Calculated properties

Formula & Space group & Method & Result \\
\hline
Rb$_3$(B$_{12}$H$_{12}$)I & R$\bar{3}$m & r2SCAN meta-GGA & band gap E$_g$ neglecting spin-orbit coupling (r2SCAN) 5.20 eV \\
Li$_2$Ni$_3$(P$_2$O$_7$)$_2$ & P2$_1$/c & r2SCAN+U & Néel temperature 9.7 K; mean-field ordering temperature 14 K; asymptotic Curie temperature -1.8 K; energy span of the magnon dispersion 5.5 meV; largest spin-wave velocity 1.5 km/s; magnon velocity (minimum) 0.72 km/s \\
BaIrAl$_2$ & R3m & r2SCAN meta-GGA & calculated E$_g$ 0.00 eV \\
CsBr2F7 & P21/c & r2SCAN meta-GGA & conduction-band effective mass 21.00 m_0 \\